Formula & Space group & Theory & Remark & ΔE$_{f}$ [eV/atom] \\
\hline
PdBaS$_{2}$ & Cmcm, orthorhombic & r2SCAN & - & -1.45 \\
Sn$_{6}$Mg$_{5}$Ca & C2/m, monoclinic & MACE-MPA-0 (machine-learned potential) & doubtful & -0.21 \\